Q: What does DFT (PBEsol) give for Ru3Ir (space group P-6m2)?
A: The in-plane ρλ product is 5.032 10⁻¹⁶ Ω m², the ρλ figure of merit for c-axis transport is 5.707 10⁻¹⁶ Ω m² and the relative total energy (P63/mmc phase taken as zero) is 24.71 meV atom⁻¹.

Q: What does DFT (PBEsol) give for TiWInC (space group P63mc) (remark: without LO-TO splitting)?
A: The highest phonon wavenumber at q = 0 (without LO–TO splitting) is 695 cm^-1.

Q: What does DFT (PBEsol) give for ScAuAg2 (space group P4mm)?
A: The electronic density of states near the Fermi level (within about 0.2 eV) is 0.431 states/eV per atom, the average v_F is 5.753 10⁵ m/s, the polycrystalline shear modulus in the Voigt-Reuss-Hill approximation is 35.93 GPa, the aggregate Young's modulus Y (VRH) is 97.61 GPa, the c11 is 133.1 GPa and the c12 is 113.9 GPa.

Q: What does HSEsol give for LiZrSe2 (space group P-3m1) (under uniaxial strain of -0.75% in the [0001] direction)?
A: The average volume per atom is 19.3 Å^3/atom.

Q: What does MACE-MPA-0 (machine-learned potential) give for ordered Cd0.375Mg0.625S0.75Se0.25 (space group P3m1)?
A: The average volume per atom is 25.3 Å^3/atom.

Q: What does DFT-LDA give for Ti3WAl2 (space group P-3m1)?
A: The ΔH_f is -0.35 eV per atom.

Q: What does DFT (PBEsol) give for Sn8CSi (space group I-4)?
A: The average volume per atom is 28.5 Å^3/atom.

Q: What does SevenNet-0+D3(BJ) (machine-learned potential) give for β-GaS (space group P63/mmc) (+3% uniaxial strain along [11-20])?
A: The strain-induced change in total energy is 3.952 meV atom⁻¹ and the longitudinal stress in uniaxial tension (+) or compression (−) is 1.974 GPa.